Simulation summary

* SiWO$_5$ (space group C2/c), In$_\text{Si}$ center, substitution level 1/4: RS-DDH net magnetic moment of the simulation cell (spin only) 1 μ_B, maximum spin magnetic moment on a single atom 0.166 μ_B
* SnGe$_2$SiO$_8$ (space group P2/m), neutral V$_\text{Ge}$ center, 48-atom host supercell: r2SCAN+rVV10 net magnetic moment of the simulation cell (spin only) 4 μ_B, maximum spin magnetic moment on a single atom 0.672 μ_B
* scheelite-type calcium molybdate (space group I4$_1$/a), Na$_\text{Mo}$ center, substitution level 1/4: DFT (r2SCAN) net magnetic moment of the simulation cell (spin only) 5 μ_B, maximum spin magnetic moment on a single atom 1.115 μ_B
* AgScP$_2$O$_7$ (space group C2), neutral V$_\text{P}$ center, 33-atom host supercell: DFT (r2SCAN) net magnetic moment of the simulation cell (spin only) 3 μ_B, maximum spin magnetic moment on a single atom 0.637 μ_B
* La2HfO5 (space group Cmcm), neutral Hf vacancy, 48-atom cell: DFT (r2SCAN) net magnetic moment of the simulation cell (spin only) 4 μ_B, maximum spin magnetic moment on a single atom 0.843 μ_B
* M-YTaO4 (space group C2/c), C substituting for O (3-fold site), 12.5% C: r2SCAN+rVV10 net magnetic moment of the simulation cell (spin only) 2 μ_B, maximum spin magnetic moment on a single atom 1.041 μ_B
* Fe$_2$K$_6$O$_5$ (space group Cm), neutral V$_\text{K}$ center (4-fold site), 26-atom host supercell: DFT (r2SCAN) net magnetic moment of the simulation cell (spin only) 1 μ_B, maximum spin magnetic moment on a single atom 3.309 μ_B
* Mn$_2$NbHf (space group P4/mmm), Zr$_\text{Nb}$ center, substitution level 1/8: r2SCAN+rVV10 (remark: doubtful) net magnetic moment of the simulation cell (spin only) 5.11 μ_B
* CdBa$_2$PoO$_6$ (space group Fm-3m), P$_\text{Po}$ center, substitution level 1/4: DFT (r2SCAN) net magnetic moment of the simulation cell (spin only) 1.074 μ_B, maximum spin magnetic moment on a single atom 0.167 μ_B
* chalcopyrite CuAlSe2 (space group I-42d), Ir substituting for Al, 1 in 10: mTASK net magnetic moment of the simulation cell (spin only) 2 μ_B, maximum spin magnetic moment on a single atom 1.355 μ_B
* NiFr$_2$O$_2$ (space group I4/mmm), N$_\text{O}$ center, substitution level 1/10: HLE17 net magnetic moment of the simulation cell (spin only) 11.01 μ_B, maximum spin magnetic moment on a single atom 1.225 μ_B
* Bi$_2$Mg$_2$NaK (space group P4mm), neutral V$_\text{Mg}$ center, 24-atom host supercell: MS0 (remark: doubtful) net magnetic moment of the simulation cell (spin only) 0.234 μ_B, maximum spin magnetic moment on a single atom 0.033 μ_B
* CdAs2 (space group I4122), Nb substituting for Cd, 1 in 8: MS2 net magnetic moment of the simulation cell (spin only) 1.079 μ_B, maximum spin magnetic moment on a single atom 0.802 μ_B
* RuRbCl$_6$ (space group R-3m), F$_\text{Cl}$ center, substitution level 1/24: DFT (r2SCAN) net magnetic moment of the simulation cell (spin only) 0.000 μ_B, maximum spin magnetic moment on a single atom 1.900 μ_B
* AsNbO4 (space group P-1), neutral Cu interstitial, 36-atom cell: DFT-PBEsol (remark: doubtful: the moment doesn't fit the electron count, so bands are partly filled on this k-mesh) net magnetic moment of the simulation cell (spin only) 0.513 μ_B, maximum spin magnetic moment on a single atom 0.158 μ_B
* Mn$_2$SrF$_6$ (space group P-31m), neutral Li$_\text{i}$ center, 27-atom host supercell: DFT (r2SCAN) (remark: doubtful: the moment doesn't fit the electron count, so bands are partly filled on this k-mesh) net magnetic moment of the simulation cell (spin only) 30.56 μ_B, maximum spin magnetic moment on a single atom 4.447 μ_B